Calculated properties

When IrCu2Al intermetallic (F-43m, No. 216) is calculated with DFT (LDA), the electronic density of states near the Fermi level (within about 0.2 eV) is 0.342 states/eV per atom and the ⟨vF⟩ is 7.397 10⁵ m/s.
When BaAuGaSn2 (I4mm) is calculated with DFT (r2SCAN), the electronic density of states near the Fermi level (within about 0.2 eV) is 0.322 states/eV per atom, the Drude ħω_p (rms average over x, y and z) is 5.083 eV, the basal-plane Drude plasma energy ħω_p is 5.681 eV, the Drude ħω_p (c-axis component) is 3.598 eV, the product of resistivity and electron mean free path, averaged over directions is 17.64 10⁻¹⁶ Ω m² and the product of resistivity and electron mean free path in the ab plane is 14.32 10⁻¹⁶ Ω m².
We ran r2SCAN+SOC on Au4PdIn intermetallic (C2/m, No. 12) and found that its electronic density of states near the Fermi level (within about 0.2 eV) is 0.311 states/eV per atom.
We ran r2SCAN+SOC on MgTi2Zn intermetallic (P4mm, No. 99) and found that its electronic density of states near the Fermi level (within about 0.2 eV) is 0.775 states/eV per atom and its ⟨vF⟩ is 2.937 10⁵ m/s.
When V3Rh5 intermetallic (Amm2, No. 38) is calculated with hybrid DFT (HSE06) (remark: doubtful: the average over energy may be far from the value at the Fermi level itself, and can even change the other way), the electronic density of states near the Fermi level (within about 0.2 eV) is 0.641 states/eV per atom.
When inverse Heusler Mn2RuSn (F-43m, No. 216) (using the Mn2FeSn cell parameters) is calculated with DFT-PBEsol (remark: doubtful), the electronic density of states near the Fermi level (within about 0.2 eV) is 0.433 states/eV per atom, the ⟨vF⟩ is 2.235 10⁵ m/s, the spin polarisation near the Fermi level is 90.99 % and the maximum spin magnetic moment on a single atom is 2.878 μB.
We ran r2SCAN+D3(BJ) on ZrPt2SSe5 (P3m1, No. 156) (+1.5% uniaxial deformation along [0001]) and found that its electronic density of states near the Fermi level (within about 0.2 eV) is 0.093 states/eV per atom.
We ran hybrid DFT (HSE06) on Sn4Si3C (P3m1, No. 156) ((0001)-plane biaxial strain: +1.5%) and found that its electronic density of states near the Fermi level (within about 0.2 eV) is 0.072 states/eV per atom, its strain energy is 5.309 meV/atom and its average in-plane stress (tensile positive) is 2.288 GPa.
We ran SCAN+rVV10 on niobium zinc carbide (Nb2ZnC) (P63/mmc, No. 194) ((10-10)-plane biaxial strain: -1%) and found that its electronic density of states near the Fermi level (within about 0.2 eV) is 0.331 states/eV per atom.
We ran PBEsol+SOC on NbCoNiAl intermetallic (F-43m, No. 216) (-1% uniaxial deformation along [111]) and found that its electronic density of states near the Fermi level (within about 0.2 eV) is 1.001 states/eV per atom, its maximum spin magnetic moment on a single atom is 0.523 μB and its magnitude of the largest atomic orbital magnetic moment is 0.027 μB.
We ran DFT (r2SCAN) on calcium indium germanide (CaInGe) (P63/mmc, No. 194) and found that its electronic density of states near the Fermi level (within about 0.2 eV) is 0.449 states/eV per atom, its Drude ħω_p (rms average over x, y and z) is 4.792 eV, its basal-plane Drude plasma energy ħω_p is 4.834 eV, its Drude ħω_p (c-axis component) is 4.709 eV, its product of resistivity and electron mean free path, averaged over directions is 18.04 10⁻¹⁶ Ω m² and its product of resistivity and electron mean free path in the ab plane is 18.64 10⁻¹⁶ Ω m².
We ran optB88-vdW on cobalt hafnium silicide (Co2HfSi2) (I4/mmm, No. 139) ((100)-plane biaxial strain: +0.75%) and found that its electronic density of states near the Fermi level (within about 0.2 eV) is 0.530 states/eV per atom, its strain energy is 1.451 meV/atom and its average in-plane stress (tensile positive) is 2.401 GPa.